We ran HISS on CaGe2Rh3 (P6/mmm) (uniaxially strained by -2% along [0001]) and found that its theoretical energy gap is 0.00 eV.